compound & symmetry & system & method & result & experiment \\
\hline
CeFe3Pd12 & R-3m, No. 166 & - & DFT (r2SCAN) & D$_{calc}$ 10.82 g cm⁻³; E$_{hull}$ (compound itself excluded from the hull) 23 meV per atom; E$_{coh}$ per atom 4.50 eV/atom; DOS at the Fermi level 0.40 per eV per atom & - \\
CaAuAs & P6$_{3}$/mmc, No. 194 & - & r2SCAN+rVV10 & D$_{calc}$ 7.86 g cm⁻³; E$_{hull}$ (compound itself excluded from the hull) -119 meV per atom; E$_{coh}$ per atom 4.01 eV/atom; DOS at the Fermi level 0.029 per eV per atom & - \\
CuV$_{2}$O$_{6}$ (copper metavanadate) & I4$_{1}$22, No. 98 & - & r2SCAN+U & D$_{calc}$ 1.45 g cm⁻³; E$_{hull}$ (compound itself excluded from the hull) 89 meV per atom & - \\
NiTiO(PO$_{4}$) & C2/c, No. 15 & - & r2SCAN+U & D$_{calc}$ 4.02 g cm⁻³ & - \\
CuNi$_{3}$O$_{4}$ & C2/m, No. 12 & - & r2SCAN+U & D$_{calc}$ 6.80 g cm⁻³; E$_{hull}$ (compound itself excluded from the hull) 53 meV per atom & - \\
Co$_{2}$CrF$_{6}$ & P4$_{2}$/mnm, No. 136 & - & PBE+U & D$_{calc}$ 4.06 g cm⁻³ & - \\
RbCaSb & P6$_{3}$/mmc, No. 194 & - & r2SCAN+rVV10 & D$_{calc}$ 4.12 g cm⁻³; E$_{hull}$ (compound itself excluded from the hull) 118 meV per atom; E$_{coh}$ per atom 2.82 eV/atom & - \\
RbCeGa$_{8}$ & Cmmm, No. 65 & - & DFT (r2SCAN) & D$_{calc}$ 6.18 g cm⁻³; E$_{hull}$ (compound itself excluded from the hull) 14 meV per atom; E$_{coh}$ per atom 3.08 eV/atom & - \\
Sr(IO3)2 & P-3c1 & - & r2SCAN+rVV10 & D$_{calc}$ 4.73 g cm⁻³; E$_{hull}$ (compound itself excluded from the hull) 77 meV per atom; E$_{coh}$ per atom 3.56 eV/atom & Sr(IO3)2 (P-1): density = 5.045 g/cm³ (288 K) \\
AlVO$_{4}$ (aluminum vanadate) & P-1, No. 2 & ISPIN = 1 & DFT (r2SCAN) & D$_{calc}$ 4.25 g cm⁻³; E$_{coh}$ per atom 6.07 eV/atom & - \\
LiMn$_{5}$O$_{8}$ & I-4m2, No. 119 & - & DFT (r2SCAN) & D$_{calc}$ 4.65 g cm⁻³; E$_{hull}$ (compound itself excluded from the hull) 32 meV per atom; E$_{coh}$ per atom 4.97 eV/atom; DOS at the Fermi level 0.32 per eV per atom & - \\
Mn$_{2}$MoO$_{4}$ & P4$_{1}$22, No. 91 & - & r2SCAN+U & D$_{calc}$ 5.22 g cm⁻³ & - \\
InOsO$_{4}$ & P-42$_{1}$m, No. 113 & - & DFT (r2SCAN) & D$_{calc}$ 8.64 g cm⁻³; E$_{hull}$ (compound itself excluded from the hull) 7 meV per atom; E$_{coh}$ per atom 5.05 eV/atom & - \\
RbPt$_{2}$Se$_{3}$ & R-3m, No. 166 & - & r2SCAN+rVV10 & D$_{calc}$ 7.52 g cm⁻³; E$_{hull}$ (compound itself excluded from the hull) -42 meV per atom; E$_{coh}$ per atom 4.26 eV/atom & - \\
Sc$_{2}$Ti$_{5}$B$_{8}$O$_{2}$ & Immm, No. 71 & - & DFT (r2SCAN) & D$_{calc}$ 4.56 g cm⁻³; E$_{hull}$ (compound itself excluded from the hull) 22 meV per atom; E$_{coh}$ per atom 6.64 eV/atom; DOS at the Fermi level 0.39 per eV per atom & - \\
TaRu & P2/m, No. 10 & - & DFT (PBE) & D$_{calc}$ 14.64 g cm⁻³; E$_{hull}$ (compound itself excluded from the hull) -74 meV per atom; E$_{coh}$ per atom 7.77 eV/atom; DOS at the Fermi level 0.84 per eV per atom & TaRu (L1_0, P4/mmm): density = 14.83 g/cm³ \\